Calculated properties

At the RPBE//rev-vdW-DF2 level, the reaction Ti(CH3)2Cp2* → Ti(CH3)Cp2* + CH3* on Si-terminated C54-TiSi2(111) precovered with 2.8 (Cp) per nm² (slab area 1.82 × 10⁻¹⁴ cm² per cell) (remark: any barrier to entering the layer is left out; no saddle, and the path may rise further) shows a highest energy on the proposed pathway, relative to the vapor-phase reactant of 1.03 eV.